Computed values

r²SCAN+D3(BJ) gives Mg₂Cd₂TeS₃ (space group No. 8) (remark: doubtful: it includes the strain energy of another functional's geometry) an energy relative to the composition-weighted average of MgCdS₂ and MgCdTe₂ in their Cm forms of 32.88 meV atom⁻¹.